Q: What does transition-state theory with Eckart tunneling on ωB97M-V//ωB97X-D3(BJ) give for the homogeneous gas reaction in which IrCl(CO)3 oxidatively adds CH4 to afford IrH(CH3)Cl(CO)3 (remark: this method missed its lab check on rates; may be far slower at low pressure)?
A: The log10 of the rate constant in cm³ molecule⁻¹ s⁻¹ (100 °C, high-pressure limit) is -32.3, the log10 of the rate constant in cm³ molecule⁻¹ s⁻¹ (200 °C, high-pressure limit) is -28.2, the log10 of the rate constant in cm³ molecule⁻¹ s⁻¹ (300 °C, high-pressure limit) is -25.4 and the log10 of the rate constant in cm³ molecule⁻¹ s⁻¹ (400 °C, high-pressure limit) is -23.4.

Q: What does RPBE//rev-vdW-DF2 give for the reaction Ni(s) + N2O(g) → NiO(s) + N2(g) (remark: not checked against measurements)?
A: The electronic reaction energy is -1.43 eV, the reaction free energy with each gas at 1 bar (200 °C) is -1.43 eV, the reaction free energy with each gas at 1 bar (300 °C) is -1.42 eV and the reaction free energy with each gas at 1 bar (400 °C) is -1.42 eV.

Task: estimate the r2SCAN+rVV10 result for a bilayer of GaSe-type In2SeTe (Se-In-In-Te from the bottom) on GaSe-type In2SeTe (Te-In-In-Se from the bottom) with its upper layer shifted 5/12 of the cell's long diagonal from AbbA AccA stacking (sites lettered from the bottom, anions in capitals, AbbA BaaB is at 1/3) (remark: not checked against measurements).
Answer: energy relative to AbbA BaaB stacking 12.60 meV per unit cell and interlayer spacing between the facing atomic planes 3.167 Å

Q: What does DFT (PBEsol) give for Mn on the Al site at the coincidence interface between NiAl(110) and Ta-terminated TaN(0001) in the WC structure (interfacial solute density of one atom per 1.51 nm², 13:20 surface cells in coincidence at 16.1°, TaN side strained by 1.5% and -0.6%) (remark: the same calculation in r2SCAN missed its lab check; an idealized interface, with no sites tried inside the TaN; the conductor would break within itself first)?
A: The Rice-Wang change in the work of separation per solute atom (negative if embrittling) (solute on the TaN fracture surface) is 2.55 eV.